First-principles data

H/Si(110) at 1 ML coverage (one H atop each surface Si), band of the antisymmetric Si-C stretch of CH3 bonded to Si (mixed with the rock of CH3 bonded to Si; one mode per cell) at the reacting site after the step Si-H* + SiMe3(NMe2) → Si-SiMe3* + HNMe2, lateral cell size 1.3 nm² | rev-vdW-DF2 (remark: not checked against measurements; the product may have lower forms) | IR band intensity per simulation cell (electric field along the surface normal) 0.0 km/mol